DFT results

compound	symmetry	functional	formation enthalpy [eV atom⁻¹]	lab value
CrCl2	R-3	r2SCAN+U	-1.27	CrCl2 (orthorhombic, Pnnm): formation enthalpy -395 kJ/mol